| Formula | System | Theory | Remark | Result |
|---|---|---|---|---|
| prereactive complex in the gas-phase abstraction reaction of ZrCl$_{4}$ with GeH$_{3}$ forming ZrCl$_{3}$ and GeH$_{3}$Cl | in the doublet electronic state | ωB97X-D3(BJ) | - | Zr-Cl distance (bond that the reaction breaks) 2.33 Å; Zr-Cl Mayer bond order (bond that the reaction breaks) 1.08; Ge-Cl distance (bond that the reaction forms) 3.36 Å; Ge-Cl Mayer bond order (bond that the reaction forms) 0.03 |
| polar orthorhombic (Pca21) HfO2 with Y on 6.25% of the cation sites and V on 6.25% of the cation sites | stress-free, one quasi-random Hf28Y2V2O64 cell, single domain, axis 1 the long one and 3 along the polarization as counted from fluorite | r2SCAN+rVV10 | not checked against measurements | elastic constant C11 302 GPa; elastic constant C22 370 GPa; elastic constant C33 380 GPa; elastic constant C23 125 GPa; elastic constant C13 98 GPa; elastic constant C12 108 GPa |